DFT results

RPBE gives O at the [0001] Σ13 (31-40) symmetric tilt grain boundary in hcp Ru (solute coverage of one atom per 0.83 nm²) (remark: the same calculation in r2SCAN missed its lab check) a segregation energy at the most stable site, relative to an interstitial site in bulk Ru (negative = favorable segregation) of -1.72 eV.